First-principles data

## diamond cubic elemental silicon [Fd-3m], (Te_Si + Au_Si) complex, most stable geometry for each charge state
DFT-HSE06 results
change in defect formation energy at -1.5% volumetric strain under hydrostatic deformation, charge state 0: 150 meV
change in defect formation energy at +1.5% volumetric strain under hydrostatic deformation, charge state 0: -147 meV
formation energy shift for q = 0 under -2% in-plane biaxial strain on (001), energetically preferred orientation: 154 meV
formation energy shift for q = 0 under +2% in-plane biaxial strain on (001), energetically preferred orientation: -348 meV
strain-induced shift in formation energy for the lowest-energy defect orientation, uniaxial stress along [110], -1% strain, q = 0: 3 meV
strain-induced shift in formation energy for the lowest-energy defect orientation, uniaxial stress along [110], +1% strain, q = 0: -104 meV

## 4H-SiC [P63mc], C on Si's site next to Cl on C's site, in its lowest form at each charge
DFT-HSE06 results
remark: not checked against measurements
ΔEf (q = +3, EF = E_VBM) at a hydrostatic volume change ΔV/V0 = -1.5%: 37 meV
ΔEf (q = +3, EF = E_VBM) at a hydrostatic volume change ΔV/V0 = +1.5%: -41 meV
formation energy at -2% (001) biaxial strain relative to the unstrained crystal, charge state +3, Fermi level at the valence band maximum: 408 meV
formation energy at +2% (001) biaxial strain relative to the unstrained crystal, charge state +3, Fermi level at the valence band maximum: 46 meV
ΔE_form (-1% strain, uniaxial stress ∥ [100], q = +3, EF at VBM, most stable orientation): 167 meV
ΔE_form (+1% strain, uniaxial stress ∥ [100], q = +3, EF at VBM, most stable orientation): 28 meV